Computed values

## Ba₃Sc₂HfO₉ in #164, under biaxial strain of -0.5% in the (0001) plane
vdW-DF-cx results
near-Fermi-level density of states (DOS, window half-width ≈ 0.4 eV): 0.790 states/eV per atom
strain energy: 0.515 meV per atom
mean biaxial stress (tension positive): -1.186 GPa

## Ba₂Ir₂Al₇Tl in #10
PBEsol results
G_Hill: 33.56 GPa
Young's modulus (Voigt–Reuss–Hill average): 85.25 GPa
Hill-averaged Poisson ratio: 0.270
polycrystalline longitudinal sound velocity: 3.980 km s⁻¹
polycrystalline transverse sound velocity: 2.234 km s⁻¹
θD^el: 265.6 K